Simulation summary

crystal  symmetry  theory  result
Ba3Sr6La6Al6Re4O35  C2/m  r2SCAN  largest atomic magnetic moment 1.14 Bohr magnetons; saturation magnetisation μ_0M_s 0.00 T; ferromagnetic stabilization energy relative to the lowest competing magnetic order -368 meV per magnetic atom
LaBi3O6  I-42m  r2SCAN+rVV10  crystal density 8.07 g cm⁻³; formation energy ΔEcp relative to the most competing phases 15 meV/atom; cohesive energy (E_coh) 4.86 eV/atom
ZnFeO2  Pmc2_1  G0W0 from HSE06  smallest same-spin direct gap from G0W0 on top of HSE06 1.37 eV; exchange splitting of the conduction band minimum from G0W0 on top of HSE06 0.00 eV; G0W0 quasiparticle band gap with an HSE06 starting point 1.37 eV; VBM spin splitting (G0W0, HSE06 starting point) 0.00 eV
LiCuZnIn2Te5  P1  HSE06  calculated direct gap Eg^dir 1.59 eV; calculated band gap including spin-orbit coupling 1.34 eV
(211) Na3V2Mn2H12 surface  P-4  r2SCAN+rVV10  surface energy γ 0.62 J/m²
Fe3Rh4In  P4/mmm  r2SCAN  net spin moment 0.00 μB/atom
Ga6B  C2/m  r2SCAN  calculated E_gap 0.00 eV
ordered ScGa0.5Al0.5  Fm-3m  PBEsol  formation energy -0.54 eV/atom
BaCuGaP2  P21/c  r2SCAN  formation energy -0.75 eV/atom
TiIr2O6  P2_1/c  r2SCAN  net spin moment 0.00 μB/atom
ZnNiZrO5  P2_12_12_1  r2SCAN+U  calculated direct gap Eg^dir 0.26 eV
As2TeSe2  R-3m  r2SCAN+D4  formation energy ΔEcp relative to the most competing phases 131 meV/atom; total DOS at the Fermi energy 0.02 per eV per atom